Computed values

crystal & system & functional & remark & result \\
\hline
interstitial O at the metastable form of the coincidence interface of NiAl(110) with N-terminated wurtzite AlN(000-1) & most stable interstitial site that displaces no host atom, one solute atom per 0.93 nm², matched at 8:11 surface cells, rotated by 12.4°, AlN strained by 3.7% and -2.7% & r2SCAN meta-GGA & not checked against measurements; an idealized interface, with no sites tried inside the AlN; the clean interface may be only metastable; it's nearly two separate defects in one place & ΔE$_{seg}$ (bulk interstitial reference in NiAl, negative = segregation favored) -2.72 eV \\
O-doped asymmetric Σ75 (3 $\bar{4}$ 0)/(2 $\bar{1}$1 10) grain boundary (52.2°) in CsCl-type NiAl & lowest-energy configuration found, 4.88 solute atoms/nm² & DFT (PBEsol) & not checked against measurements; the solute changed the boundary's structure; counted from an added atom in the bulk, though it's lower there on a host's site; a lower structure may exist & segregation energy from an interstitial site in bulk NiAl (negative if bound) (mean per solute atom) -2.76 eV \\